Calculated properties

Compound; Symmetry; System; Theory; Remark; Result
BiIn2SbTe6; No. 6; -1.5% biaxial strain in the (001) plane; rVV10; without LO-TO splitting; highest-frequency Γ mode without LO–TO splitting 148 cm⁻¹
Au2Cu2SnSb; I4mm; -; DFT-r2SCAN; -; "D_calc 11.42 g/cc; mean NN distance 2.688 angstrom; unit-cell parameter a 4.211 angstrom; unit-cell parameter c 12.49 angstrom; mean bond length between the Sb site and its 9 nearest neighbours 2.881 angstrom"